Computed values

compound & system & functional & remark & log10(r$_{net}$ / s⁻¹) per site at 150 °C, competing reactions neglected & log10(r$_{net}$ / s⁻¹) per site at 250 °C, competing reactions neglected & log10(r$_{net}$ / s⁻¹) per site at 350 °C, competing reactions neglected \\
\hline
a-HfO$_{2}$ slab with 6.7 surface OH per nm² & reaction O-H* + ZnEt2 → O-ZnEt* + C2H6 (ZnEt2 = diethylzinc) at a full inhibitor layer of butanethiol (bound by BuSH + OH* → C4H9S* + H2O; 3.3 per nm²), in-plane cell area 1.19 nm², pressure of the gas 10 Pa & transition-state theory on ωB97M-V//r²SCAN+rVV10 & not checked against measurements; one patch of a glass that a learned potential made; with estimated vibrations & 1.3 & 0.8 & 0.5 \\